Ni5Si (Pmmn), (010) surface, 10.9 Å film by r²SCAN → density of states within about 0.2 eV of the Fermi level 0.828 states/eV per atom, spin polarisation near the Fermi level -56.53 %, largest spin moment on one atom 0.540 μB
inverse perovskite Sr3SnO by PBE0 → volume 27.3 Å³ per atom
B11 TiAg (#129), Sc_Ti center, on 1 of 16 sublattice sites by optB88-vdW (remark: doubtful: it includes the strain energy of another functional's geometry) → substitution energy -0.02 eV
ordered Ga0.5Al0.5Se, Bi_Se center (next to 3 Ga) in a sheet, Bi doping level: 12.5% by N12 (remark: doubtful) → work function 4.63 eV
La4N2SSe2 (C2/m), (010) surface, 4.0 Å film by GAM → calculated smallest direct gap 1.415 eV
monoclinic Ta-W-Mo compound Ta4W4Mo3 (#12), (110) surface plane, 8.9 Å thick film by GGA-PBEsol → surface energy 3.41 J/m²
tetragonal Fe-Co-Al compound Fe4CoAl5 (#123), Mn_Co center, on 1 of 4 sublattice sites by PET-OMat-S (machine-learned potential) → substitution energy 0.70 eV
Na2TlAs (P21/m), neutral Na interstitial, 32-atom cell, from the pure elements by DFT-LDA (remark: doubtful: it includes the strain energy of another functional's geometry) → formation energy -0.03 eV